First-principles data

crystal & space group & case & method & remark & result \\
\hline
chlorinated monoclinic HfO2(-111) surface at a Cl coverage of 9.2 nm⁻² & - & reaction Hf(CH3COO)4* → Hf vacancy + Hf(CH3COO)4(g) at a top Hf atom (originally bonded to 4 O and 3 Cl), 1.31 nm² cell & RPBE//r2SCAN+rVV10 & not checked against measurements; includes the strain of a crowded layer; may include a rearrangement of the surface & desorption energy (E_des) of the etch product -0.42 eV \\
Si4O5N2 film on the Si(001) substrate & - & O atom (bonded to 2 Si at 1.68 Å with an angle of 145°; 3.7 Å from the defect's centre; 2.7 Å into the amorphous Si4O5N2 from the other interface) at interstitial H (charge +1; 4.9 Å into the amorphous Si4O5N2 from the interface) in a stack & HSE06 hybrid DFT & one small model of the interface & O IAO charge (ground state) -0.90 e \\
In-Zn-O in the amorphous phase (In:Zn at. ratio 1:1) & - & O atom (bonded to 2 In and 1 Zn; to 3 In and 1 Zn without the defect; 2.92 Å from the defect) at an O vacancy holding two H (charge +2; as one H on metal and a hydroxyl; the missing O was bonded to 3 In; nearest metals In at 1.9 Å, In at 2.3 Å, In at 2.7 Å, Zn at 3.3 Å and Zn at 3.4 Å) & r2SCAN meta-GGA & such values missed their lab check; a learned potential made the glass; includes a lasting rearrangement of the glass & ¹⁷O quadrupolar coupling constant C_Q 5.24 MHz; electric-field-gradient (EFG) asymmetry η 0.55 \\
diffusion of the interstitial F along the Σ3 (112)[1-10] symmetric tilt grain boundary in L12 Al3Sc & - & - & GGA-PBEsol & not checked against measurements & ΔEm ([1-10]) 0.64 eV; ΔEm ([11-1]) 1.12 eV; minimum migration barrier over directions, relative to the bulk value 0.14 eV; migration barrier in the easiest direction minus the bulk's, plus the segregation energy -0.87 eV \\
hexagonal La2O3(0001), originally bare, with an adsorbed HF density of 7.5 nm⁻² & - & removal of one surface atom as H2O(g), 1.20 nm² cell & rev-vdW-DF2//r2SCAN+rVV10 & not checked against measurements; a rebuilt layer, which a real surface needn't reach; an upper bound & lowest-energy removal cost among the sites examined, any ligands taken off the surface 2.35 eV \\
one excess Ag atom in amorphous Si-rich silicon nitride (SiN) hydrogenated to 13 at.% H & - & charge +1, mean over cells' lowest sites & r2SCAN meta-GGA & this method missed its lab check; the glass is a bond-switching model & dNN of Ag 1.90 Å \\
excess La atom in non-crystalline Pd80Si20 & - & relaxed from the largest voids, mean over sites & r2SCAN meta-GGA & a learned potential made the glass & Bader charge of La at its equilibrium site 1.53 e; volume enclosed by the zero-flux surfaces around La at its equilibrium site 18.5 Å3; magnetic moment on La at its relaxed site 0 Bohr magnetons; separation of the lanthanum atom from its closest neighbor in the relaxed state 2.74 Å \\
splitting of H2* into 2 H* on Si-terminated tetragonal MoSi2(112) with Cl precoverage of 8.1 per nm² & - & 1.24 nm² cell & harmonic transition-state theory on optB88-vdW//rev-vdW-DF2 & the same calculation in rev-vdW-DF2 missed its lab check on clean surfaces' barriers; the layer has a lower arrangement that the search missed; the surface itself rearranges; counts from the reactant's rearranged layer; may include a further rebuilding of the surface; DFT didn't follow the whole path & log₁₀ of the reaction probability per gas-surface collision at 300 °C, without blocking by the layer -9.1 \\
gaseous Zr(NMe2)3(SMe) & - & name: tris(dimethylamido)(methanethiolato)zirconium & G0W0@ωB97X-D3(BJ)//ωB97X-D3(BJ) & not checked against measurements & electron binding energy of occupied level 13, numbered downward from the highest with degenerate levels taken together 15.4 eV; electron binding energy of occupied level 14, numbered downward from the highest with degenerate levels taken together 15.9 eV; electron binding energy of occupied level 15, numbered downward from the highest with degenerate levels taken together 19.0 eV; electron binding energy of occupied level 16, numbered downward from the highest with degenerate levels taken together 19.7 eV; electron binding energy of occupied level 17, numbered downward from the highest with degenerate levels taken together 22.8 eV; electron binding energy of occupied level 18, numbered downward from the highest with degenerate levels taken together 23.2 eV \\
cyclo[CCHCHCHCHCH]* → cyclo[CCCHCHCHCH]* + H* on Si/Ti-terminated Ti5Si3(0001) & - & - & RPBE//rev-vdW-DF2 & not checked against measurements; the program warned about an electronic state & reaction energy relative to isolated adsorbed species, without coadsorbate interactions -1.70 eV \\
bare Ti(0001) substrate & - & ordered monolayer of the carboxylic acid C9H18O2 (R-COOH → RCOO* + ½ H2, R = octyl), 5.39 molecules per nm², 2 per cell & r2SCAN+rVV10 on rev-vdW-DF2 geometries & not checked against measurements; r2SCAN+rVV10's magnetism here may be an artefact; a carboxylate has bent over, and binds through its carbon too; without spin, though the layer may be magnetic & average reaction energy per adsorbate (uncoated surface and gas as reference, negative = favourable) -5.59 eV \\
hafnium zirconate & Pc & nearest-neighbor V_{Hf}–W_{Hf} pair, polar orthorhombic phase, Hf and Zr in alternate (001) planes, charge -1, spin 1/2, about C1 symmetry, nucleus: Zr with 7 O at 2.03 to 2.30 Å, 4.17 Å from the atom with the most spin & PBEsol on HSE06 geometries & this charge is never the stable one; the isotropic part lacks core polarization & Zr-91 spin-dipolar hyperfine constant A_dip (A∥ = A_iso + 2A_dip) -4.08 MHz \\